surface-hydroxylated bixbyite In2O3(111) (3.4 × 10¹⁴ bridging OH/cm²) after HCl uptake of 3.4 × 10¹⁴ cm⁻², removal of one surface atom as H2O(g), periodic surface cell, 1.78 nm² in area by rev-vdW-DF2//r²SCAN+rVV10 (remark: not checked against measurements; a rebuilt layer, which a real surface needn't reach; an upper bound) → energy cost of removal at the easiest site found, with any ligands abstracted from the surface 0.74 eV
a-Si3N4 with mixed NH2/NH termination (restructured, HF uptake of 3.4 molecules nm⁻²), removal of one surface atom as NH3(g), periodic surface cell, 1.16 nm² in area by r²SCAN+rVV10 (remark: not checked against measurements; a rebuilt layer, which a real surface needn't reach; an upper bound; one patch of a glass that a learned potential made) → energy cost of removal at the easiest site found, with any ligands abstracted from the surface 1.52 eV
clean (111) surface of iridium, removal of one surface atom as Ir(g), periodic surface cell, 0.76 nm² in area by RPBE//r²SCAN+rVV10 (remark: not checked against measurements; an upper bound) → energy cost of removal at the easiest site found, with any ligands abstracted from the surface 8.04 eV
silicon (111) surface, fully hydrogen-terminated with one H per top Si atom, after adsorbing 10.4 H per nm², removal of one surface atom as SiH2(g), periodic surface cell, 1.15 nm² in area by RPBE//r²SCAN+rVV10 (remark: not checked against measurements; a rebuilt layer, which a real surface needn't reach; an upper bound) → energy cost of removal at the easiest site found, with any ligands abstracted from the surface 4.10 eV